We ran DFT-PBEsol on Sn4BiAsP (space group P21/m) and found that its mass density is 7.269 g/cm3, its average nearest-neighbour interatomic distance is 2.827 Å, its cell length a is 7.075 Å, its lattice constant b is 4.109 Å, its lattice parameter c is 12.64 Å and its conventional-cell β is 100.9 deg.